Cl on the Co site at the coincidence interface between B20 CoSi(001) and N-terminated TiN(111), 1.15 nm² of interface per solute atom, surface cell ratio 6:15, relative rotation 0°, residual TiN strain 1.5% / -2.4% / GGA-PBEsol (remark: not checked against measurements; an idealized interface, with no sites tried inside the TiN; the interface was relaxed in a higher electronic state; the solute relaxes over 1 Å off that site) / solute segregation energy to the energetically preferred site from a substitutional site in bulk CoSi (negative if bound): -4.03 eV
Si substituting for Co at the coincidence interface of B20 CoSi(001) with Ta-terminated WC-type TaN(0001), substituting on the most compressed Co site, one antisite atom per 1.54 nm², matched at 8:21 surface cells, rotated by 0°, TaN strained by -0.5% and -1.5% / r²SCAN (remark: not checked against measurements; an idealized interface, with no sites tried inside the TaN; the host has moments that may be an artifact; the interface was relaxed in a higher electronic state) / E_seg relative to a substitutional site in bulk CoSi (negative if bound): -0.60 eV
phosphorus substituting for cobalt at the B20 CoSi(001)–O-terminated α-quartz SiO2(0001) coincidence interface, 1.54 nm² of interface per solute atom, surface cell ratio 8:7, relative rotation 0°, residual SiO2 strain 2.9% / 1.8% / r²SCAN (remark: not checked against measurements; an idealized interface, with no sites tried inside the SiO2; the partner has distorted; the host has moments that may be an artifact; the interface was relaxed in a higher electronic state; the solute relaxes over 1 Å off that site) / solute segregation energy to the energetically preferred site from a substitutional site in bulk CoSi (negative if bound): -4.93 eV
Si substituting for Co at the coincidence interface of B20 CoSi(001) with bcc Ta(110), substituting on the most open Co site, one antisite atom per 1.15 nm², matched at 6:15 surface cells, rotated by 1°, Ta strained by 2.7% and -3.2% / r²SCAN (remark: not checked against measurements; an idealized interface, with no sites tried inside the Ta; the host has moments that may be an artifact; the interface was relaxed in a higher electronic state) / E_seg relative to a substitutional site in bulk CoSi (negative if bound): -1.80 eV
Co substituting for Si at the coincidence interface of B20 CoSi(001) with Ru(0001), substituting on the most open Si site, one antisite atom per 0.96 nm², matched at 5:15 surface cells, rotated by 11.6°, Ru strained by 2.5% and -1.4% / r²SCAN (remark: not checked against measurements; an idealized interface, with no sites tried inside the Ru; the host has moments that may be an artifact; the interface was relaxed in a higher electronic state) / E_seg relative to a substitutional site in bulk CoSi (negative if bound): -0.70 eV